Calculated properties

Formula  Symmetry  Theory  Ba 5p PDOS per atom integrated over occupied states  Occupied Ba 5p band center relative to the Fermi level [eV]  Al 3p PDOS per atom integrated over occupied states  Occupied Al 3p band center relative to the Fermi level [eV]  Sn 5s PDOS per atom integrated over occupied states  Occupied Sn 5s band center relative to the Fermi level [eV]
SnAl₅Sr₂Ba₃  P6̄m2, No. 187  DFT (r2SCAN)  5.9  -13.61  2.6  -2.12  1.7  -6.31